Calculated properties

According to HSE, Re at the Ge position in α-GeTe (R3m) has a nearest-neighbor Re-Te distance (charge state +2) of 2.74 Å, a distance of the Re atom from the lattice site, charge +2 of 0.35 Å, a nearest-neighbor Re-Te distance (charge state +1) of 2.72 Å, a distance of the Re atom from the lattice site, charge +1 of 0.30 Å, a nearest-neighbor Re-Te distance (charge state 0) of 2.66 Å and a distance of the Re atom from the lattice site, charge 0 of 0.23 Å.